DFT results

Y$_2$CF$_2$ (P$\bar{3}$m1) / HSE06 / formation energy: -2.61 eV per atom
ZrSe$_5$ (Cmcm), 2D sheet, 1 layer thick / r²SCAN+D3(BJ) / cleavage energy: 0.29 J/m²
SrPt$_4$Ge$_2$ (P4$_2$/mnm) / r2SCAN / lattice constant a: 7.921 Å / lattice constant c: 3.964 Å
Ti$_5$Si$_3$ (P6$_3$/mcm), Ti-site Bi (BiTi) (8-fold site), 1/30 substitution / HISS / density of states within about 0.4 eV of the Fermi level: 0.413 states/eV per atom
NbW$_2$Mo$_2$S$_{10}$ (Cm), 2D sheet, 1 layer thick / HSEsol / calculated band gap: 0.00 eV
WSi$_2$O$_6$ (C2/c), (001)-oriented surface, t$_{film}$ = 4.8 Å / BLYP / calculated band gap: 0.00 eV
ZrV2Te6, Bi substituting for Te (next to 2 V and 1 Zr) in a sheet, 1 in 18 / r2SCAN / density of states within about 0.4 eV of the Fermi level: 0.445 states/eV per atom / spin polarisation near the Fermi level: 44.06 % / largest spin moment on one atom: 1.986 μB
GaAl$_3$P$_3$As (Amm2), neutral P-on-Ga antisite defect (PGa), 32 atoms per supercell, pure elements as reference / PBEsol / formation energy: 2.37 eV
Ca2VO3 (C2/m), Zr substituting for V, 1 in 8 / PBEsol+DMFT / largest lasting moment of a d shell in the paramagnet: 2.915 μB / largest instantaneous moment of a d shell: 2.990 μB
Zr$_2$TaFe, thin (110)-oriented layer, thickness of about 9 Å, with substitution of the outermost Fe by Ru / BLYP / calculated band gap: 0.00 eV
Mn3Ru3ZnP4 (P-6m2), As substituting for P (9-fold site), 1 in 12 / r2SCAN / substitution energy: 0.99 eV
Cs$_2$BaCd$_2$O$_4$ (C2/m), (010)-oriented surface, t$_{film}$ = 7.9 Å / SCAN+rVV10 / electron affinity: 1.66 eV